According to rVV10, a neutral Pt vacancy (12-fold site) in Ca3Pt6PdB2 in C2/m (36-atom cell) has a density of states N(E) averaged over approximately E_F ± 0.4 eV of 0.284 states/eV per atom.
At the r2SCAN+SOC level, a neutral platinum vacancy (V_Pt) in BiPd8Pt2 in P-1, No. 2 (33-atom cell) shows a density of states N(E) averaged over approximately E_F ± 0.4 eV of 1.110 states/eV per atom.
According to DFT (PBEsol), IrCrVSi in F-43m, No. 216 has a density of states N(E) averaged over approximately E_F ± 0.4 eV of 0.538 states/eV per atom, a VRH shear modulus G of 91.25 GPa, a Hill-averaged Young's modulus of 246.7 GPa, a single-crystal elastic constant C11 of 419.4 GPa, a single-crystal elastic constant C12 of 205.7 GPa and a single-crystal elastic constant C44 of 82.09 GPa.
According to BEEF-vdW, Al4AgNi2Co in P4/mmm, No. 123 has a density of states N(E) averaged over approximately E_F ± 0.4 eV of 0.440 states/eV per atom, a spin polarisation near the Fermi level of -14.16 % and a largest local spin magnetic moment μ_spin of 0.612 μ_B.
According to hybrid DFT (HSE06), a silver substitutional on magnesium (Ag_Mg) in Bi3Mg4 in I-43d, No. 220 (6.25% Ag) has a density of states N(E) averaged over approximately E_F ± 0.4 eV of 0.205 states/eV per atom.
According to DFT (PBEsol), In3AlGa4Mn4 in Imm2, No. 44 (remark: not the ground state) has a density of states N(E) averaged over approximately E_F ± 0.4 eV of 0.608 states/eV per atom, a spin polarisation near the Fermi level of -8.20 %, a VRH shear modulus G of 60.60 GPa, a Hill-averaged Young's modulus of 148.1 GPa, a highest Γ-point phonon frequency of the simulation cell of 338.8 1/cm and a largest local spin magnetic moment μ_spin of 1.757 μ_B.
At the BEEF-vdW level, a neutral C interstitial in Zr2TiMoC4 in R3m (32-atom cell) shows a density of states N(E) averaged over approximately E_F ± 0.4 eV of 0.268 states/eV per atom.
At the hybrid DFT (HSE06) level, InSrBa2 in P4/mmm, No. 123 shows a density of states N(E) averaged over approximately E_F ± 0.4 eV of 0.815 states/eV per atom, a VRH shear modulus G of 9.39 GPa, a Hill-averaged Young's modulus of 23.00 GPa, a single-crystal elastic constant C11 of 27.47 GPa, a single-crystal elastic constant C12 of 8.83 GPa and a single-crystal elastic constant C13 of 9.83 GPa.
According to DFT (PBEsol), an indium substitutional on aluminum (In_Al) (next to 6 Al, 2 Cu, 4 Ni and 2 Pt) in Al6Cu3Ni2Pt in I4mm, No. 107 (4.17% In) has a density of states N(E) averaged over approximately E_F ± 0.4 eV of 0.282 states/eV per atom.
At the DFT (r2SCAN) level, Ni2Pt4RuIrMo8 in Imm2, No. 44 shows a density of states N(E) averaged over approximately E_F ± 0.4 eV of 0.881 states/eV per atom and an alloy formation enthalpy from the Amm2 parent compounds Mo4RuPt2Ni and Mo4IrPt2Ni of 0.034 meV/atom.
According to DFT (PBEsol), C substituting for N in LaNiSiN in P4/nmm (1 in 8) has a density of states N(E) averaged over approximately E_F ± 0.4 eV of 0.467 states/eV per atom.
At the HISS level, Sn6Pd6Ca in C2/m, No. 12 shows a density of states N(E) averaged over approximately E_F ± 0.4 eV of 0.316 states/eV per atom.
According to mBEEF, CuNi9Nb2 in P4/mmm, No. 123 has a density of states N(E) averaged over approximately E_F ± 0.4 eV of 0.685 states/eV per atom.
At the BEEF-vdW level, AlPdMg5 in P4/mmm, No. 123 shows a density of states N(E) averaged over approximately E_F ± 0.4 eV of 0.347 states/eV per atom.
At the DFT (PBEsol) level, Mo2WTaC4 in P3m1, No. 156 shows a density of states N(E) averaged over approximately E_F ± 0.4 eV of 0.343 states/eV per atom.
According to hybrid DFT (HSE06), Ga2Mo2C in P6_3/mmc, No. 194 has a density of states N(E) averaged over approximately E_F ± 0.4 eV of 0.299 states/eV per atom.
At the rev-vdW-DF2 level, a neutral gallium vacancy (V_Ga) in GaAuBa3 in Fmmm, No. 69 (30-atom cell) shows a density of states N(E) averaged over approximately E_F ± 0.4 eV of 0.887 states/eV per atom.
According to hybrid DFT (HSE06), a bismuth substitutional on tin (Bi_Sn) in SnRh6Mo in P4/mmm, No. 123 (1 in 4) has a density of states N(E) averaged over approximately E_F ± 0.4 eV of 0.430 states/eV per atom.
According to hybrid DFT (HSE06), a neutral Pt-on-Au antisite (next to 5 Ag, 7 Au and 1 Pt) in PtAu8Ag6 in R-3 (30-atom cell) has a density of states N(E) averaged over approximately E_F ± 0.4 eV of 0.233 states/eV per atom.
At the HSEsol level, an antimony substitutional on phosphorus (Sb_P) in RhTaP in Pnma, No. 62 (1 in 8) shows a density of states N(E) averaged over approximately E_F ± 0.4 eV of 0.373 states/eV per atom.
According to DFT (r2SCAN), Mo2ZrN3 in P6_3/mcm, No. 193 has a density of states N(E) averaged over approximately E_F ± 0.4 eV of 0.455 states/eV per atom.
According to hybrid DFT (HSE06), Pd3Cu3Sn2 in Pmm2 has a density of states N(E) averaged over approximately E_F ± 0.4 eV of 0.273 states/eV per atom.
At the OFR2 level, Sn2Ti6ZrSi2 in R3m, No. 160 shows a density of states N(E) averaged over approximately E_F ± 0.4 eV of 0.977 states/eV per atom and an alloy formation enthalpy from the R-3m parent compounds ZrTi6Sn4 and ZrTi6Si4 of 45.37 meV/atom.
According to DFT (r2SCAN), MoNi7 in Fm-3m has a density of states N(E) averaged over approximately E_F ± 0.4 eV of 1.157 states/eV per atom, a spin polarisation near the Fermi level of -30.40 % and a largest local spin magnetic moment μ_spin of 0.929 μ_B.